First-principles data

Task: estimate the r²SCAN result for oxygen vacancy near the a-La2O3/a-SiO2 interface (1.6 Å deep in the a-SiO2 layer measured from interface 1, bonded to 2 Si) (remark: one site in one model; shallow levels aren't counted; the defect moves or rebonds away from this site).
Answer: stable charge with the Fermi level at the VBM of amorphous La2O3 2 e and stable charge with the Fermi level at the CBM of amorphous La2O3 0.00 e